Simulation summary

At the r2SCAN+rVV10 level, YbInI4 in P2/m shows a net magnetic moment μ of 0.00 μB/atom.

At the r2SCAN+U level, AlMoF6 in Fm-3m, cubic shows a net magnetic moment μ of 0.00 μB/atom.

At the r2SCAN+rVV10 level, Hg3PaS2Cl6 in C2/m, monoclinic shows a net magnetic moment μ of 0.08 μB/atom.

According to DFT (r2SCAN), CoAu2Zn5 in I4/mmm, tetragonal has a net magnetic moment μ of 0.00 μB/atom.